First-principles data

Within PBEsol, Cu at the Ir position (site 2 of 3) in Ca₂MnIr₄P₃ in P-4m2 (12.5% Cu) (remark: not the ground state) is found to have a density of states N(E) averaged over approximately E_F ± 0.4 eV of 0.503 states/eV per atom, a spin polarization near E_F of -1.75 %, a total magnetic moment per cell of 2.653 μB and a maximum local spin moment of 1.540 μB. Within PBEsol, Cl substituting for O (site 2 of 8) in MgNb3O8 in Cm (12.5% Cl) is found to have a density of states N(E) averaged over approximately E_F ± 0.4 eV of 0.366 states/eV per atom. BaSrMg12Zn8 in P-6m2 was studied in HSEsol (remark: doubtful), where its density of states N(E) averaged over approximately E_F ± 0.4 eV equals 0.317 states/eV per atom. TiZr₂N in C2/m was studied in PBEsol, where its density of states N(E) averaged over approximately E_F ± 0.4 eV equals 0.743 states/eV per atom. Within PBEsol, Sr₂Zn₂GeSn in P-6m2 is found to have a density of states N(E) averaged over approximately E_F ± 0.4 eV of 0.310 states/eV per atom. Within LDA, Pt substituting for Fe (next to 4 Fe and 4 Ga) in Fe3Co3Ga2 in Pmmm (16.7% Pt) is found to have a density of states N(E) averaged over approximately E_F ± 0.4 eV of 0.829 states/eV per atom, a spin polarization near E_F of -32.02 %, a total magnetic moment per cell of 19.38 μB and a maximum local spin moment of 2.689 μB. A neutral Rh-on-Ga antisite defect (5-fold site) in La₂Rh₄Ga₃Al in P-4m2 (30-atom cell) was studied in HISS, where its density of states N(E) averaged over approximately E_F ± 0.4 eV equals 0.407 states/eV per atom. Within r2SCAN, YHf2N3 in Immm is found to have a density of states N(E) averaged over approximately E_F ± 0.4 eV of 0.239 states/eV per atom.